[PBEsol] Si diffusion along the bcc Mo Σ5[001](310) STGB (remark: the same calculation in r2SCAN missed its lab check): segregation energy from the energetically most favorable site in bulk molybdenum (negative if exothermic) = -0.48 eV